Compound, Space group, Case, Theory, Remark, ΔEf [eV]
HfNb5C4, P-1, "neutral C vacancy (next to 2 Hf and 4 Nb), 30-atom cell, from the pure elements", PET-OMat-S (machine-learned potential), -, 1.51
orthorhombic La₃ZnO, #74, "neutral La(Zn), pure-element reservoirs, 30-atom supercell", HSE06, doubtful: it includes the strain energy of another functional's geometry, 1.30
tetragonal YRhBi₂, #129, "neutral v(Y), pure-element reservoirs, 32-atom supercell", SevenNet-0 (machine-learned potential), -, 2.72
tetragonal Ba₃Ge₂Te₆, #139, "neutral v(Te) (6-fold site), pure-element reservoirs, 33-atom supercell", MS-B86bl, doubtful: it includes the strain energy of another functional's geometry, 0.40
In3Ga4Sb7, P1, "neutral Sb interstitial, 28-atom cell, from the pure elements", LDA, doubtful: it includes the strain energy of another functional's geometry, 2.62
monoclinic Ta₂Ni₅, #15, "neutral Taᵢ, Ni-rich limit, 28-atom supercell", PBEsol, -, 6.01
monoclinic In₄Ga₃BP₈, #3, "neutral v(P) (site 3 of 4), pure-element reservoirs, 32-atom supercell", HSE06, doubtful: it includes the strain energy of another functional's geometry, 2.53
Nb3CN2, R32, "neutral N-on-C antisite, 48-atom cell, from the pure elements", HSE06, doubtful: it includes the strain energy of another functional's geometry, -1.31
rhombohedral Ca₄MgSe₅, #166, "neutral v(Se) (site 3 of 3), pure-element reservoirs, 40-atom supercell", PET-OMAD-S (machine-learned potential), -, 4.24
ZrCl (zirconium(I) chloride), -, "neutral Cl(Zr) in a sheet, Zr-rich limit, 36-atom supercell", r2SCAN, -, 3.12
tetragonal PbSn₄S₅, #79, "neutral v(S) (next to 1 Pb and 5 Sn), pure-element reservoirs, 30-atom supercell", PET-MAD-S 1.6 (machine-learned potential), -, 1.77
trigonal BaSr₂Ti₃O₉, #164, "neutral v(O) (site 1 of 2), pure-element reservoirs, 30-atom supercell", PBEsol, -, 5.33
tetragonal K₂Li₂SSe, #99, "neutral S(Se), pure-element reservoirs, 24-atom supercell", PBEsol, -, -0.14
rhombohedral Sb₄Se₃, #166, "neutral v(Se) (3-fold site), Se-rich limit, 28-atom supercell", HSE06+D3(BJ), doubtful: it includes the strain energy of another functional's geometry, 2.22
monoclinic Sc₂CuGa₂, #12, "neutral v(Cu), pure-element reservoirs, 30-atom supercell", r²SCAN+D3(BJ)-ATM, -, 1.56
Ti4N, Cmmm, "neutral Ti vacancy (15-fold site), 30-atom cell, Ti-rich", MACE-MPA-0 (machine-learned potential), -, 3.19
Cu5Si, P-62m, "neutral Cu vacancy (next to 10 Cu and 2 Si), 36-atom cell, Si-rich", PBEsol, -, 0.91
Mg2YSnN, P4/mmm, "neutral Sn vacancy, 30-atom cell, from the pure elements", PBEsol, -, 3.18
tetragonal Cr₈Ru, #139, "neutral v(Cr) (8-fold site), Ru-rich limit, 27-atom supercell", PBEsol, -, 2.67
BiCrF6, R-3, "neutral Cr interstitial, 32-atom cell, from the pure elements", HSE06, doubtful: it includes the strain energy of another functional's geometry, 1.49
monoclinic Hf₃ZrO₈, #12, "neutral v(O) (site 1 of 3), pure-element reservoirs, 36-atom supercell", HSE06, doubtful: two programs disagree under PBEsol, 7.00
cubic NaAg₃S₂, #227, "neutral v(S), pure-element reservoirs, 24-atom supercell", HSE06, doubtful: it includes the strain energy of another functional's geometry, 1.94
tetragonal NbMnRh₆, #123, "neutral v(Rh) (site 2 of 2), pure-element reservoirs, 32-atom supercell", r2SCAN, -, 2.35
rhombohedral BaCoS₂O₈, #148, "neutral v(Ba), pure-element reservoirs, 48-atom supercell", PBEsol, -, 7.55